First-principles data

compound & symmetry & functional & density of states N(E) averaged over approximately EF ± 0.4 eV [states/eV per atom] \\
\hline
PbGeSi4 & P3m1 & r2SCAN & 0.123 \\